At the r²SCAN shifted to the HSE06 gap level, Rb<sub>3</sub>OsO<sub>4</sub>(OH)<sub>2</sub> (space group P2<sub>1</sub>/m, monoclinic) shows a refractive index n (λ → ∞) of 1.85, an electronic part of the relative permittivity (ε<sub>el</sub>) of 3.42, a real refractive index (589 nm) of 2.00, a birefringence in the long-wavelength limit of 0.136, a double refraction for 589 nm light of 0.244 and a direct absorption onset at α = 1 μm⁻¹ of 2.14 eV.
At the r2SCAN level, Ba<sub>5</sub>Ag<sub>4</sub>In (space group P4/mmm, tetragonal) shows a Drude plasma frequency of 3.47 eV, a root-mean-square Fermi velocity of 4.38 ×10⁵ m/s, a ρ<sub>0</sub> × λ of 19.5 ×10⁻¹⁶ Ω m², a lowest plasma frequency ω<sub>p</sub> of 2.65 eV, a highest plasma frequency ω<sub>p</sub> in any direction of 3.81 eV and a ρ × λ (best axis) of 16.0 ×10⁻¹⁶ Ω m².